First-principles data

WC gives monoclinic LuZrFeGe2 (space group C2/m) (remark: doubtful: it includes the strain energy of another functional's geometry) an energy of formation of -0.69 eV per atom.
rSCAN predicts that tetragonal Ba2AgCuTe2F2 (space group P-4m2) (remark: doubtful: it includes the strain energy of another functional's geometry) has an energy of formation of -2.12 eV per atom.
DFT-HSE06 predicts that orthorhombic CuZn2AlTe4 (space group Ama2) has an energy of formation of -0.55 eV per atom.
TPSS gives MoAg (space group R-3m) (remark: doubtful: it includes the strain energy of another functional's geometry) an energy of formation of 0.52 eV per atom.
PET-MAD-S 1.6 (machine-learned potential) predicts that tetragonal Au2CdGeS4 (space group I-42m) has an energy of formation of -0.28 eV per atom.
MACE-MPA-0 (machine-learned potential) predicts that monoclinic HfSbTe4 (space group C2/m) (remark: doubtful: it includes the strain energy of another functional's geometry) has an energy of formation of -0.46 eV per atom.
DFT-HSE06 gives tetragonal TaW6Nb (space group P4/mmm) an energy of formation of -0.08 eV per atom.
vdW-DF-cx predicts that WMoRuCu (space group Pmm2) (remark: doubtful: it includes the strain energy of another functional's geometry) has an energy of formation of 0.16 eV per atom.